Calculated properties

Task: estimate the r²SCAN result for PPtTm (space group P-6m2, no. 187).
Answer: rigidity modulus 50.1 GPa, E-modulus 135 GPa, Poisson's ratio 0.34, density 11.9 g cm⁻³, bulk modulus 134 GPa and universal anisotropy index A^U 0.50

Task: estimate the r²SCAN result for Rh7Sb6Y4 (space group Im-3m, no. 229).
Answer: rigidity modulus 59.7 GPa, E-modulus 155 GPa, Poisson's ratio 0.30, density 8.97 g cm⁻³, bulk modulus 131 GPa and universal anisotropy index A^U 0.09

Q: What does r²SCAN give for V3W2Cr4 (space group P-3m1)?
A: The rigidity modulus is 102 GPa, the E-modulus is 270 GPa, the Poisson's ratio is 0.33, the density is 10.4 g cm⁻³, the bulk modulus is 259 GPa and the universal anisotropy index A^U is 0.65.

Task: estimate the r²SCAN+U result for CaCoLaNbO6 (space group Pc, no. 7).
Answer: rigidity modulus 67.5 GPa, E-modulus 177 GPa, Poisson's ratio 0.31, density 5.71 g cm⁻³, bulk modulus 158 GPa and universal anisotropy index A^U 0.14

Q: What does r²SCAN give for ZrNb5 (space group Cmmm)?
A: The rigidity modulus is 24.5 GPa, the E-modulus is 69.6 GPa, the Poisson's ratio is 0.42, the density is 8.18 g cm⁻³, the bulk modulus is 151 GPa and the universal anisotropy index A^U is 2.5.

Q: What does r²SCAN give for GaZr2 (space group I4/mcm, no. 140)?
A: The rigidity modulus is 58.2 GPa, the E-modulus is 149 GPa, the Poisson's ratio is 0.28, the density is 6.86 g cm⁻³, the bulk modulus is 112 GPa and the universal anisotropy index A^U is 0.54.

Q: What does r²SCAN give for Mo6GaGe (space group Pm-3)?
A: The rigidity modulus is 130 GPa, the E-modulus is 333 GPa, the Poisson's ratio is 0.28, the density is 9.91 g cm⁻³, the bulk modulus is 248 GPa and the universal anisotropy index A^U is 0.16.

Q: What does r²SCAN give for Ir2TaTi5 (space group P-4m2, no. 115)?
A: The rigidity modulus is 55.0 GPa, the E-modulus is 150 GPa, the Poisson's ratio is 0.37, the density is 10.5 g cm⁻³, the bulk modulus is 190 GPa and the universal anisotropy index A^U is 0.65.

Q: What does r²SCAN+U give for NiMnCr2O6 (space group R3)?
A: The rigidity modulus is 119 GPa, the E-modulus is 303 GPa, the Poisson's ratio is 0.27, the density is 5.41 g cm⁻³, the bulk modulus is 224 GPa and the universal anisotropy index A^U is 0.06.

Q: What does r²SCAN give for AlCs2O10P3 (space group P2_1/c, no. 14)?
A: The rigidity modulus is 17.7 GPa, the E-modulus is 44.6 GPa, the Poisson's ratio is 0.26, the density is 3.46 g cm⁻³, the bulk modulus is 28.4 GPa and the universal anisotropy index A^U is 1.2.

Task: estimate the r²SCAN result for F6TiTl2 (space group P-3m1, no. 164).
Answer: rigidity modulus 11.3 GPa, E-modulus 30.5 GPa, Poisson's ratio 0.35, density 6.53 g cm⁻³, bulk modulus 34.2 GPa and universal anisotropy index A^U 0.41

Task: estimate the r²SCAN result for Bi2O13P4 (space group C2/c, no. 15).
Answer: rigidity modulus 35.8 GPa, E-modulus 87.2 GPa, Poisson's ratio 0.22, density 4.70 g cm⁻³, bulk modulus 49.4 GPa and universal anisotropy index A^U 0.83